Computed values

LDA run on La₂Sc₈AlInN₁₂ (C2/m) (remark: doubtful: it includes the strain energy of another functional's geometry) finished: energy of mixing from LaSc4InN6 and LaSc4AlN6 in the C2/m structure = 2.307 meV/atom